Crystal & Space group & Theory & Result \\
\hline
Lu$_2$MnPt$_2$ & C2/c & r2SCAN & net magnetic moment μ 0.0 μB per atom \\
GdMgTl & P6$_3$/mmc & PBE & D$_{calc}$ 8.17 g/cc; E$_{hull}$ (compound itself excluded from the hull) 38 meV per atom; cohesive energy per atom 2.70 eV per atom; D(E$_F$) 0.67 per eV per atom \\
La$_2$MgAg$_2$ & Immm & r2SCAN & formation enthalpy -0.2 eV per atom \\
TlAgTeO$_3$ & Iba2 & r2SCAN+rVV10 & net magnetic moment μ 0.0 μB per atom \\